{"compound": "amorphous gallium-zinc oxide (1:2 Ga:Zn)", "system": "nearest metal to an H on metal at an O vacancy holding one H (charge +1)", "method": "r2SCAN ΔSCF", "remark": "not checked against measurements; a learned potential made the glass; without the cell's charged background, about 0.2 eV higher per unit of positive charge; some sites include a lasting rearrangement of the glass", "Zn 2p BE shift vs. the defect-free film's Zn mean (lowest of 5 Zn sites) [eV]": -0.03, "Zn 2p BE shift vs. the defect-free film's Zn mean (highest of 5 sites occupied by Zn) [eV]": 0.52}
{"compound": "homogeneous gas reaction in which RhCl3 oxidatively adds HBr to afford RhHBrCl3", "method": "ωB97M-V//ωB97X-D3(BJ)", "remark": "this method missed its lab check on activation energies; a ground state's spin is unsure", "ΔH‡(298 K) relative to separated reactants on the triplet surface [kJ/mol]": 78.6}
{"compound": "hydroxylated α-cristobalite SiO2(101) (single silanols, 4.9 OH/nm²)", "system": "band of the bend of OH bonded to Si (the lower in wavenumber of 2 such; one mode per cell) at the reacting site after the step O-HfCl3* + NH3 → O-HfCl2(NH2)* + HCl (earlier: HfCl4 binds at O-H and loses Cl as HCl), 1.6 nm² surface cell", "method": "DFT-PBEsol", "remark": "not checked against measurements; another conformer than in r2SCAN+rVV10; the product may have lower forms", "integrated IR absorption intensity per cell, polarised along the surface normal [km/mol]": 93}
{"compound": "an extra Mg atom in amorphous Ti47N33O20", "system": "relaxed from the largest voids, mean over sites", "method": "DFT (r2SCAN)", "remark": "this method missed its lab check; a learned potential made the glass; the glass settled further at some sites; other atoms move most in some hops; single hops understate the barrier to diffusion", "migration barrier of the lowest-energy single hop, relative to its starting site [eV]": 1.18, "E_sol(TS) of the lowest-barrier hop, ref. bulk Mg [eV]": 1.10}
{"compound": "bare Ni(111) surface", "system": "ordered monolayer of the phosphonic acid C8H19O3P (R-PO(OH)2 → RPO3* + H2, R = octyl), molecular coverage 3.85 nm⁻², 1 per periodic cell", "method": "rev-vdW-DF2", "remark": "this kind of calculation missed its lab check; such tilts were far too large", "angle between the chain axis and the surface normal [°]": 47}
{"compound": "one H atom on freestanding graphene bearing a divacancy whose 4 pore-rim carbon atoms have been exchanged for O", "system": "atom at the site where it lands", "method": "RPBE-D3(0) on r2SCAN+rVV10 geometries", "total spin magnetic moment [μ_B]": 0.00}
{"compound": "amorphous indium-zinc oxide (1:5 In:Zn)", "system": "Zn atom (bonded to 4 O at 1.93 to 2.01 Å) (the higher in coupling of 2 such), defect-free quenched configuration #4", "method": "LAK on r2SCAN geometries", "remark": "such values missed their lab check; a learned potential made the glass", "nuclear quadrupole coupling constant C_Q of ⁶⁷Zn [MHz]": 5.4}
{"compound": "MgZnO2 (Pmc21) with 6.25% of the Zn sites occupied by Sn (1.3×10²¹ cm⁻³)", "system": "neutral dopants arranged periodically in an ordered alloy, fixed undoped r2SCAN cell, without spin-orbit interaction", "method": "HSE06 on r2SCAN geometries", "remark": "not checked against measurements", "dopant-induced VB edge shift (host-core reference) [eV]": -0.026, "band-unfolding weight of the VBM state [%]": 87, "Sn contribution to the valence band maximum [%]": 0.0}
{"compound": "nickel at the Σ5 (210)[001] symmetric tilt grain boundary in fcc aluminum", "system": "solute at the most compressed Al site of the GB, 1 atom per 0.89 nm²", "method": "DFT (r2SCAN)", "remark": "this method missed its lab check; may depend on the cell's size", "E_seg relative to a substitutional site in bulk Al (negative if bound) [eV]": -0.01}
{"compound": "4H-SiC", "space_group": "P63mc", "system": "N on C's site next to interstitial N, on the quasi-cubic site of C, net spin 0 μB at charge +2 and 1 μB at charge +1", "method": "HISS", "remark": "the pair isn't bound at some charges; such barriers missed their lab check, and real ones can be far lower", "classical activation energy for hole capture at charge +1, from the CC diagram [eV]": 0.00, "ΔEb for h⁺ capture (Marcus), initial charge state +1 [eV]": 0.00}
{"compound": "Au", "space_group": "Fm-3m, no. 225", "system": "free-standing 0.71 nm thick (111) film, 3 atomic planes, ordered array of 6.8 N adatoms per nm² on the upper surface, at 300 K, current flow in the [10-1] direction", "method": "PBEsol + non-self-consistent spin-orbit coupling on rescaled r2SCAN geometries", "remark": "not checked against measurements", "width-normalised ballistic conductance for a chemical potential shift of -0.2 eV [G₀/nm]": 4.70, "width-normalised ballistic conductance for a chemical potential shift of -0.1 eV [G₀/nm]": 4.96, "width-normalised ballistic conductance for a chemical potential shift of +0.1 eV [G₀/nm]": 4.50, "width-normalised ballistic conductance for a chemical potential shift of +0.2 eV [G₀/nm]": 4.05}
{"compound": "TiO2-terminated tetragonal SrTiO3 (001), originally clean, after adsorbing 2.5 HCl per square nanometre", "system": "1.21 nm² supercell", "method": "r2SCAN+rVV10", "modification-induced vacuum level shift, measured against the potential deep inside the slab [eV]": 1.31}
{"compound": "O vacancy with added N near the interface of amorphous SiO2 on β-Ga2O3(-201)", "system": "depth 1.0 Å in β-Ga2O3 (from interface 1)", "method": "HISS", "remark": "one site in one model; a metastable level in HSE06; the same calculation in HSE06 missed its lab check", "(0/-1) charge transition level above the VBM of β-Ga2O3 [eV]": 2.37}
{"compound": "FeSi2", "space_group": "P4/mmm, no. 123", "system": "randomly placed Si vacancies, defect concentration 9% on the Si sublattice, 6.2 per 100 sites overall, FM starting configuration", "method": "r2SCAN on PBEsol geometries", "remark": "not fully relaxed; this functional tends to overestimate metals' moments", "N(EF) [states/(eV atom)]": 0.28}
{"compound": "alpha-Al2O3", "system": "vacancy–carbon complex (V_O–C_Al), net magnetization 0 μB (q = +1), 1 μB (q = 0), metastable geometry for q = +1", "method": "hybrid DFT (HSE06)", "remark": "it has rearranged away from the named sites; one charge is never the lowest (negative U); such values missed their lab check", "lattice relaxation energy in charge state +1, starting from the relaxed structure of charge state 0 [eV]": 1.76, "electron–phonon coupling strength (Huang–Rhys factor) in charge state +1, from the geometry of charge state 0": 23, "effective harmonic phonon energy of the q = +1 potential energy curve in the +1/0 configuration coordinate diagram [meV]": 70, "lattice relaxation energy in charge state 0, starting from the relaxed structure of charge state +1 [eV]": 1.78, "electron–phonon coupling strength (Huang–Rhys factor) in charge state 0, from the geometry of charge state +1": 25, "effective harmonic phonon energy of the q = 0 potential energy curve in the +1/0 configuration coordinate diagram [meV]": 65}
{"compound": "polar orthorhombic HfO2 (S.G. 29, Pca21), 3.12% O site vacancies, uncompensated", "system": "Hf32O62 cell, energetically most favorable orientation of this phase when held to the polar phase's (001) plane at -2% equibiaxial strain", "method": "HSE06 on r2SCAN+rVV10 geometries", "remark": "not checked against measurements", "highest occupied level relative to that of the polar Pca2_1 film, aligned at the anions [eV]": 0.06, "E_CBM − E_CBM(polar Pca21 film), aligned at the anions [eV]": -0.03}
{"compound": "ligand substitution in water ([VO2(H3PO4)(H2O)3]⁺ + H3PO4 ⇄ [VO(H2PO4)(H3PO4)(OH)(H2O)2]⁺ + H2O)", "system": "ligand, in any protonation state: phosphate", "method": "r2SCAN-D4/SMD//B3LYP-D4 with no outer waters", "remark": "not checked against measurements, and ωB97M-V/SMD's mean absolute error on binding constants is 9.3 log units", "log10 equilibrium constant (25 °C)": 5.5}
{"compound": "amorphous Ga2O3", "system": "O atom (bonded to 3 Ga; 2.81 Å from the defect) at an O vacancy holding one H (charge -1; as H on metal; the missing O was bonded to 3 Ga; nearest metals Ga at 1.9 Å, Ga at 1.9 Å, Ga at 2.0 Å, Ga at 2.6 Å and Ga at 3.2 Å)", "method": "DFT (r2SCAN)", "remark": "such values missed their lab check; a learned potential made the glass; metals trap two of the electrons", "oxygen-17 quadrupolar coupling C_Q [MHz]": 5.18, "quadrupolar asymmetry parameter ηQ": 0.45}
{"compound": "Cu on Si's site near the interface of pseudomorphic Si0.75Ge0.25 on Si(001)", "system": "2.0 Å inside the Si0.75Ge0.25 layer from interface no. 1, 4-fold Si coordination", "method": "hybrid DFT (HSE06)", "remark": "one site in one model", "total spin moment in charge state -1 [μ_B]": 0.00, "Cu–Si bond length, the shortest bond of the Cu atom, in charge state -1 [Å]": 2.289, "q_IAO(Cu), charge state -1 [e]": 0.67}
{"compound": "amorphous Ga-Zn oxide (Ga:Zn = 1:1)", "system": "Ga atom (bonded to 4 O; 3.85 Å from the defect) at an O vacancy holding two H (charge +2; as one H on metal and a hydroxyl; the missing O was bonded to 2 Ga and 1 Zn; nearest metals Ga at 1.7 Å, Ga at 1.9 Å, Zn at 2.3 Å, Zn at 2.7 Å and Ga at 3.4 Å)", "method": "DFT (r2SCAN)", "remark": "such values missed their lab check; a learned potential made the glass; the sign means little, as η is near 1", "C_Q (e²qQ/h) of ⁷¹Ga [MHz]": -22.2, "quadrupolar asymmetry parameter ηQ": 0.97}
{"compound": "amorphous gallium-zinc oxide (2:1 Ga:Zn)", "system": "Zn atom (bonded to 4 O; 3.94 Å from the defect) at an O vacancy (charge 0; the missing O was bonded to 2 Ga and 1 Zn; nearest metals Ga at 1.4 Å, Zn at 1.7 Å, Ga at 1.8 Å, Zn at 3.3 Å and Ga at 3.5 Å)", "method": "DFT (r2SCAN)", "remark": "not checked against measurements; a learned potential made the glass; with the core hole its sign may differ", "Zn 1s binding energy shift without final-state effects, relative to the Zn average in the defect-free film [eV]": -0.39, "Zn 1s binding energy shift without final-state effects, relative to the same atom in the absence of the defect [eV]": -0.01}
{"compound": "Cu", "space_group": "Fm-3m, no. 225", "system": "kink in the step along [1-10] on the (110) surface, modeled as a stepped and kinked (10 11 -2) surface, not reconstructed, inter-kink distance = 10.1 Å, terrace width = 9.4 Å", "method": "DFT-PBEsol", "remark": "the same calculation in r2SCAN+rVV10 missed its lab check; not converged with the slab's thickness or the k-mesh", "E_kink [meV]": 170, "estimated mean kink–kink distance for noninteracting thermal kinks at T = 25 °C [nm]": 95, "estimated mean kink–kink distance for noninteracting thermal kinks at T = 200 °C [nm]": 8.5, "estimated mean kink–kink distance for noninteracting thermal kinks at T = 400 °C [nm]": 2.6}
{"compound": "amorphous gallium-zinc oxide (5:1 Ga:Zn)", "system": "O atom (bonded to 3 Ga and 1 Zn; 3.02 Å from the defect) at interstitial H (charge -1; as a hydroxyl; nearest metals Ga at 2.4 Å, Zn at 2.5 Å, Zn at 2.5 Å, Ga at 2.6 Å and Ga at 2.7 Å)", "method": "HSE06 on r2SCAN geometries", "remark": "such values missed their lab check; a learned potential made the glass; metals trap two of the electrons; includes a lasting rearrangement of the glass", "oxygen-17 quadrupolar coupling C_Q [MHz]": -3.22}
{"compound": "monoclinic O2Zr", "space_group": "P21/c, no. 14", "system": "vacancy–gallium complex (V_O–Ga_Zr), charge -2, spin 1/2, on the O site with 3 Zr at a mean 2.09 Å, about C1 symmetry, nucleus: Ga with 2 O at 1.93 to 2.14 Å, part of the defect, 2.99 Å from the atom with the most spin", "method": "PBEsol on HSE06 geometries", "remark": "the isotropic part lacks core polarization", "isotropic hyperfine parameter a(⁶⁹Ga) [MHz]": -88.0, "axial hyperfine coupling constant b of ⁶⁹Ga (with A∥ = a + 2b) [MHz]": 12.0}
{"compound": "rhombohedral Sb2Te3", "space_group": "R-3m, no. 166", "system": "germanium dopant on an antimony site, chemical potentials referenced to the elemental phases", "method": "hybrid DFT (HSE06)", "remark": "an unsure finite-size correction; not checked against measurements", "midgap formation energy [eV]": -0.06, "formation energy in the -1 charge state with the Fermi level at the valence band maximum [eV]": 0.17}
{"compound": "NbC", "space_group": "Fm-3m", "system": "interstitial N, most stable site, N next to 1 C", "method": "DFT (r2SCAN)", "remark": "rough, from a coarse k-mesh", "V_rel [Å3]": 10.9}
{"compound": "wurtzite AlN", "space_group": "P63mc", "system": "B on Al's site next to Zr on Al's site, charge +1, C1 symmetry, local vibrational mode: the 3rd highest of 3 found about its light atoms, mostly of atoms other than the defect's B, in a phonon gap", "method": "DFT (r2SCAN)", "remark": "its lab check passed, but had no case like this; the structure may be metastable in r2SCAN; the defect has a further local mode, which wasn't calculated", "ω_harm [cm⁻¹]": 596}
{"compound": "N dangling bond backed by two Si in which O replaces the N, close to the interface of Si3N4 and the polar faces of GaN", "system": "amorphous Si3N4 on GaN(000-1) (N face), interface no. 2, 2.5 Å from the interface into the Si3N4", "method": "HISS", "remark": "one site in one model; the same calculation in HSE06 missed its lab check", "trap energy ET − EV for the +2/+1 transition, with respect to the GaN valence band [eV]": 1.01}
{"compound": "Cu at the coherent interface of Rh(111) with Ru(0001)", "system": "one solute atom per 0.75 nm², matched at 1:1 surface cells, rotated by 0°, Ru strained by -0.6% and -0.6%", "method": "DFT (r2SCAN)", "remark": "not checked against measurements; an idealized interface, with no sites tried inside the Ru; the host has moments that may be an artifact; the conductor would break within itself first", "segregation energy E_seg^surf for the Ru free surface exposed by fracture, measured from a substitutional bulk Rh site (< 0 if bound) [eV]": 0.19}
{"compound": "stepped Nb(110) surface with a single Mo adatom at a close-packed step", "method": "transition-state theory on PBEsol", "remark": "the same calculation in r2SCAN+rVV10 missed its lab check on barriers; the adatom is metastable, as it's lower once it enters or rearranges the surface; the prefactor is assumed, and may be tenfold off", "kex,down per path (T = 25 °C) [s⁻¹]": 1.8e+09, "kex,down per path (T = 100 °C) [s⁻¹]": 7.1e+09, "kex,down per path (T = 250 °C) [s⁻¹]": 3.4e+10, "kex,down per path (T = 400 °C) [s⁻¹]": 8.2e+10}
{"compound": "cubic GaSb", "system": "beryllium dopant on a gallium site, lowest-energy configuration for each charge state", "method": "DD-r2SCAN", "remark": "not checked against measurements", "relaxation volume (charge state -1, electron reservoir at the VBM) [Å3]": -15.7, "relaxation volume of the defect with charge -1, electron chemical potential at the CBM [Å3]": -38.9, "gradient of formation energy against tensile biaxial strain, (001) plane, charge -1, p-type limit (EF at VBM) [meV/%]": 62, "slope of defect formation energy vs. tensile strain, uniaxial stress along [110], charge -1, Fermi level at the valence band edge [meV/%]": 30}
{"compound": "Ge(100)-(2×1), with one F on each dimer atom", "system": "etch step (*Ge)2(*GeF)GeF + H2O(g) → (*Ge)2(*GeF)Ge(OH) + HF(g) (H2O replacing F), 1.28 nm² cell", "method": "transition-state theory on rev-vdW-DF2//r2SCAN+rVV10", "remark": "r2SCAN+rVV10 missed its lab check on barriers; the products lie above the transition state", "log10 reaction rate (s⁻¹ per free site, from gas, 1 Torr, 25 °C)": 2.9, "log10 reaction rate (s⁻¹ per free site, from gas, 1 Torr, 250 °C)": 2.4, "log10 reaction rate (s⁻¹ per free site, from gas, 1 Torr, 600 °C)": 2.3, "log₁₀[k(25 °C)/s⁻¹] for reaction from the adsorbed complex": 3.4, "log₁₀[k(250 °C)/s⁻¹] for reaction from the adsorbed complex": 7.0, "log₁₀[k(600 °C)/s⁻¹] for reaction from the adsorbed complex": 8.9}